First-principles data

With DD-r2SCAN, we obtain for the calcium-copper pair (Ca_Hf–Cu_i) in monoclinic hafnium oxide (P21/c) (in its lowest form at each charge) (remark: not checked against measurements) a (+/0) defect level above the top of the valence band of 1.40 eV, a ∂(ε(+1/0) − E_VBM)/∂P of 3 meV/GPa and a linear pressure coefficient of E_CBM − ε(+1/0) of 5 meV/GPa.
With HSE06 on r2SCAN geometries, we obtain for an In atom (bonded to 6 O at 2.00 to 2.31 Å) in amorphous In-Ga oxide (In:Ga = 1:1) (defect-free, quenched sample 8) (remark: such values missed their lab check, which had only other elements; a learned potential made the glass) a C_Q (e²qQ/h) of ¹¹⁵In of -311 MHz.
With r2SCAN ΔSCF on HSE06 geometries, we obtain for an O atom (bonded to 2 Si at 1.62 to 1.64 Å with an angle of 157°; 1.6 Å from the defect's centre; 0.1 Å into the Si from the Si/SiO2 interface at the channel's upper face) at a Si dangling bond (backed by two Si and one O) (charge 0; spin moment 1 μB; 0.6 Å into the Si from the Si/SiO2 interface at the channel's upper face) in a stack of film of Al2O3 on SiO2-covered Si(001) (remark: atoms' shifts narrowly missed their lab check; one small model of the interface; the mean of any spin-split line) an O 1s core-level shift (CLS) referenced to the same atom in the defect-free cell of -0.09 eV.
Calculations on a cobalt substitutional on titanium in tetragonal strontium titanate (I4/mcm) (charge +1, spin 1, about C1 symmetry) with DD-PBE0 on HSE06 geometries (remark: a lower, rearranged state exists; some of the distortion may be the host's own) yield a N↑ − N↓ summed over all Co atoms of 1.55 electrons, a N↑ − N↓ summed over all O atoms of 0.45 electrons, a N↑ − N↓ summed over all Sr atoms of 0.02 electrons and a N↑ − N↓ summed over all Ti atoms of -0.01 electrons.
Calculations on the silicon-hydrogen pair (Si_Ge–H_i) in alpha-germanium (at the measured lattice, charge 0, spin 1/2, about C3v symmetry, nucleus: Ge with 4 Ge at 2.43 to 2.45 Å, 3.71 Å from the atom with the most spin, mean of 3 alike) with r2SCAN on HSE06 geometries (remark: this charge is never the stable one; probably depends on the cell's size) yield a Voronoi spin population of the atom of 0.013 electrons.
Calculations on an I atom (bonded to Zr of the surface; accepting an H bond from O) of reacted HI (split into I (on Zr) and H (on O)) on bare monoclinic-phase ZrO2 (-111) substrate (coverage 0.75 per nm²) with r2SCAN ΔSCF on r2SCAN+rVV10 geometries (remark: not checked against measurements; other products may be lower) yield an I 3d5/2 core-electron binding energy shift (ΔCEBE) relative to I bound to H in an isolated HI molecule of -3.56 eV, an I 3d5/2 binding-energy shift excluding final-state relaxation, relative to I bound to H in gaseous HI of -1.27 eV and a final-state contribution to the I 3d5/2 core-level shift relative to I bonded to H in gas-phase HI of -2.29 eV.
With DFT-HSE06, we obtain for Sb on Ge's site next to a vacancy of Ge in rutile GeO2 (P42/mnm) (in its lowest form at each charge) (remark: the supercell may bias an open shell's anisotropy; not checked against measurements) a (-2/-3) charge transition level above the VBM at -1.5% hydrostatic volume change of 1.804 eV, a (-2/-3) charge transition level above the VBM at +1.5% hydrostatic volume change of 1.740 eV, an ε(-2/-3) − E_VBM at -2% biaxial (001) strain of 1.836 eV, an ε(-2/-3) − E_VBM at +2% biaxial (001) strain of 1.716 eV, a (-2/-3) charge transition level above the VBM at -1% strain under uniaxial stress along [100], most favorable defect orientation of 1.799 eV and a (-2/-3) charge transition level above the VBM at +1% strain under uniaxial stress along [100], most favorable defect orientation of 1.781 eV.
With r2SCAN with half a core hole, we obtain for an O atom (of a hydroxyl; neighbours Zn at 2.05 Å (which has 5 O), In at 2.22 Å (6 O), In at 2.25 Å (6 O); H at 0.967 Å; 0.97 Å from the defect) at interstitial H (charge +1; as a hydroxyl; nearest metals Zn at 2.6 Å, In at 2.7 Å, In at 2.8 Å, Ga at 3.2 Å and Ga at 3.2 Å) in low-density a-InGaZnO4 model with ρ = 5.53 g·cm⁻³ (1 eV broadening, energy scale calibrated to ZnO's measured peak) (remark: such values missed their lab check; a learned potential made the glass; includes a lasting rearrangement of the glass) a X-ray absorption onset E_onset at the O K edge (0.25 Mb criterion) of 533.69 eV, a centroid energy of the O K-edge absorption spectrum between 528 and 548 eV of 540.13 eV, a position of the 1st of 3 absorption peaks at the O K edge of 536.6 eV, an O K-edge XAS peak position (peak 2 of 3) of 538.8 eV and a photon energy at the 3rd of 3 O K-edge absorption maxima of 546.6 eV.
Calculations on N on C's site next to Si on C's site in 4H-SiC (P63mc) (4H polytype, charge 0, spin 1/2, on the hexagonal site of C and the quasi-cubic site of C, about Cs symmetry, nucleus: Si with 3 C at 1.87 to 1.90 Å and 1 N at 1.88 Å, 2.78 Å from the atom with the most spin) with r2SCAN on HSE06 geometries (remark: this charge is never the stable one; the isotropic part lacks core polarization) yield a ²⁹Si isotropic hyperfine coupling constant of -9.36 MHz and an anisotropic ²⁹Si hyperfine constant b (A∥ = a + 2b) of -6.93 MHz.
Calculations on the reaction Si-O + H2S → Si-SH + H-O of one molecule with one Si-O bond in FSG (SiOF) with 7 at.% F (modeled as Si36F8O68) (at one 1.61 Å bond picked as typical, with the attacked Si bonded to 4 O, and the leaving O to 2 Si at an angle of 168° to the bond, in the product) with r2SCAN+rVV10 (remark: the glass is a bond-switching model) yield a Bader atomic charge Q of the attacked silicon centre of 3.13 e, a Bader charge on the leaving O atom of -1.45 e, a Bader charge q of the S from the incoming molecule of -0.60 e and a Bader charge of the transferred hydrogen of 0.66 e.
With rev-vdW-DF2//r2SCAN+rVV10, we obtain for the reaction Ni(OCH3)* + Cl* → NiCl(OCH3)(g) at the added Ni atom (originally bonded to 4 Cl) on NiCl2(10-14) with a single NiCl2 unit added (1.44 nm² cell) (remark: not checked against measurements; its electronic state is in doubt) a desorption energy (E_des) of the etch product of 1.26 eV.
With optB86b-vdW, we obtain for a parallel bilayer of CdI2 sliding from AbC AbC to AbC BcA stacking (sites lettered from the bottom, anions in capitals) (remark: not checked against measurements) a unit-cell parameter frozen at the single-layer value of 4.231 Å.
With DFT-HSE06, we obtain for a tungsten interstitial in corundum (alumina) (charge +2, spin 1, about S6 symmetry, nucleus: O with 4 Al at 1.81 to 1.98 Å, 4.47 Å from the atom with the most spin, mean of 6 alike) a smallest-magnitude principal value of the ¹⁷O hyperfine tensor of -0.16 MHz, a principal component of A(¹⁷O) with the second-largest magnitude of -0.18 MHz, a principal component of A(¹⁷O) with the largest absolute value of -0.68 MHz and a core-polarization contribution to the ¹⁷O isotropic hyperfine coupling constant of 0.05 MHz.
Calculations on Ga adatom on free-standing monolayer 2H-WSe2 with r2SCAN+rVV10 (remark: not checked against measurements) yield a neutral defect formation energy relative to bulk Ga of 2.09 eV.
With r2SCAN+rVV10 on rescaled rev-vdW-DF2 geometries, we obtain for P diffusion into the Al-terminated RuAl(100) surface (1.4 P atoms/nm², from its most stable site on the surface to that 2.15 to 4.3 Å deep) (remark: not checked against measurements; the saddle leads to a state with a displaced host atom) an overall ΔE‡ (no ZPE correction) of 4.39 eV.
With r2SCAN+rVV10//rev-vdW-DF2, we obtain for the reaction Ta(N(CH3)2)5(NH3)* → Ta(HN(CH3)2)(N(CH3)2)4(NH2)* on N-terminated ε-TaN(10-11) (remark: the same calculation in rev-vdW-DF2 missed its lab check; further bonds break past the saddle) an activation energy (E_a) relative to the adsorbed reactant state of 0.27 eV.
Calculations on dissociation of adsorbed Ru(dmbd)(CO)3 into adsorbed Ru(CH3C(CH)C(CH2)CH3)(CO)3 and adsorbed H on Ru(10-15) carrying 5.9 preadsorbed CO per nm² (1.69 nm² cell, dmbd: 2,3-dimethylbutadiene) with optB88-vdW//rev-vdW-DF2 (remark: the same calculation in rev-vdW-DF2 missed its lab check on clean surfaces' barriers; the clean surface was searched harder than the layer) yield a transition-state destabilisation relative to the clean surface, both energies referenced to the gas (positive = less stable) of 0.52 eV.
Calculations on a cadmium monovacancy in zinc-blende cadmium telluride (F-43m) (net spin 0 μB at charge 0 and 1 μB at charge -1) with DFT-r2SCAN (remark: the spin is unsure; one charge is never the lowest (negative U); one vibration describes it poorly; such barriers missed their lab check, and real ones can be far lower) yield a classical activation energy for electron capture at charge 0, from the CC diagram of 0.09 eV.
With r2SCAN on r2SCAN+rVV10 geometries, we obtain for a Cl atom (in ClSn; bonded to Sn) of reacted SnCl4 (split into ClSn (on Ir) and 3 × Cl (on Ir)) on Ir(111), with a quarter layer of O in fcc hollows (2×2) (coverage 0.98 per nm²) (remark: other products may be lower) a net Bader charge of the chlorine atom in the ground state of -0.47 e, a net Bader charge of the core-ionized chlorine atom, core-hole charge included of 0.06 e and a core-hole-induced increase in the adsorbate's Bader electron count (overestimates CT) of 0.83.
Calculations on Be at the coincidence interface of Mo(001) with TiN(001) (one solute atom per 0.79 nm², matched at 8:9 surface cells, rotated by 45°, TiN strained by -0.7% and -0.7%) with DFT-PBEsol (remark: the same calculation in r2SCAN missed its lab check; an idealized interface, with no sites tried inside the TiN) yield a free-surface minus interface segregation energy per solute atom (Rice-Wang, negative = embrittling), with the solute on the TiN fracture surface of 3.29 eV.
Calculations on an Al atom (bonded to 3 Cl, and to 2 N of the surface) of intact adsorbed AlCl3 on AlN(10-10) surface with every topmost Al capped by one NH2 and every topmost N by one H (coverage 1.08 per nm²) with r2SCAN on r2SCAN+rVV10 geometries yield a net Bader charge of the aluminum atom in the ground state of 2.42 e, a net Bader charge of the core-ionized aluminum atom, core-hole charge included of 2.61 e and a core-hole-induced increase in the adsorbate's Bader electron count (overestimates CT) of 0.34.
Calculations on interstitial H near the pseudomorphic Al0.5Ga0.5N/GaN(0001) interface (2.6 Å into the Al0.5Ga0.5N from interface 2, the N face, (000-1), of GaN against Al0.5Ga0.5N, bonded to 1 Ga + 1 N at charge +1, bonded to 1 Al + 2 Ga at charge -1) with DFT-HSE06 (remark: one site in one model; a metastable level; this method missed its lab check) yield an energy of the 0/-1 transition level relative to the valence-band edge of GaN of 1.78 eV, an E_C − E_t (0/-1, GaN) of 1.43 eV, an energy of the 0/-1 transition level relative to the valence-band edge of Al0.5Ga0.5N of 2.18 eV and an E_C − E_t (0/-1, Al0.5Ga0.5N) of 1.97 eV.
With HSE06 on r2SCAN geometries, we obtain for an In atom (bonded to 6 O; to 5 O without the defect; 2.60 Å from the defect) at interstitial H (charge +1; as a hydroxyl; nearest metals In at 2.6 Å, In at 2.7 Å, In at 2.7 Å, Ga at 2.8 Å and In at 3.0 Å) in amorphous In-Ga-Zn-O (In:Ga:Zn = 3:2:1) (remark: such values missed their lab check, which had only other elements; a learned potential made the glass) a C_Q (e²qQ/h) of ¹¹⁵In of -276 MHz.
With harmonic transition-state theory on r2SCAN+rVV10//rev-vdW-DF2, we obtain for the decomposition of adsorbed Al(N(CH3)2)3Cl to adsorbed Al(N(CH3)2)2Cl and adsorbed N(CH3)2 on NiAl(100) with Al termination (remark: the same calculation in rev-vdW-DF2 missed its lab check on barriers) a decadic logarithm of the forward rate coefficient in s⁻¹ at 200 °C of 5.7, a decadic logarithm of the forward rate coefficient in s⁻¹ at 300 °C of 7.0, a decadic logarithm of the forward rate coefficient in s⁻¹ at 400 °C of 7.9 and a common logarithm of the rate constant of the back reaction in s⁻¹ per site, at 300 °C and unit coverages of -0.6.